pristine β-Ga2O3(010), surface Ga atom (bonded to 3 O, and to C of the adsorbate; 0.1 Å above the adsorbate-free surface's top heavy atom) beside reacted GaEt3 (split into C4H10Ga (on O) and C2H5 (on Ga)), adsorbed at a surface density of 0.73 × 10¹⁴ per cm²; HSE06 ΔSCF on r2SCAN+rVV10 geometries (remark: its lab check passed, but had no case like this; the surface is metastable, as it has a lower form; its calibration, in a metal, may not carry over; other products may be lower); core-level Ga 2p3/2 binding energy (from the vacuum level of the adsorbate-free surface, calibrated to one measured line) 1122.69 eV
(2×1)-reconstructed Si0.5Ge0.5(100) with each dimer atom capped by a single Cl, Ga atom (in C2H6Ga; bonded to 2 C, and to 2 Cl of the surface) of reacted GaMe3 (split into C2H6ClGa (with Cl from the slab, on Cl) and CH3 (on Ge)), adsorbed at a surface density of 0.82 × 10¹⁴ per cm²; r2SCAN ΔSCF on r2SCAN+rVV10 geometries (remark: its lab check passed, but had no case like this; one random arrangement of the alloy; its calibration, in a metal, may not carry over; other products may be lower); core-level Ga 2p3/2 binding energy (from the vacuum level of the adsorbate-free surface, calibrated to one measured line) 1123.00 eV